First-principles data

Crystal & Symmetry & System & Method & Remark & Result \\
\hline
alpha-quartz SiO2 & P3221 & Pb on Si's site, charge +1, spin 1/2, about C1 symmetry, nucleus: O with 1 Si at 1.70 Å and 1 Pb at 2.21 Å, with the most spin & r2SCAN on HSE06 geometries & HSE06, which gave the structure, may spread the hole too far & ¹⁷O nuclear quadrupole coupling e²Qq/h -9.16 MHz; N↑ − N↓ in the atom's Voronoi cell 0.676 electrons \\
monoclinic HfO2 & P21/c & interstitial Ru, charge +2, spin 1, about Ci symmetry, nucleus: O with 4 Hf at 2.18 to 2.29 Å, 2.64 Å from the atom with the most spin, mean of 2 alike & PBEsol on HSE06 geometries & the ground state is unsure; the sign means little, as η is near 1 & ¹⁷O nuclear quadrupole coupling e²Qq/h 1.37 MHz \\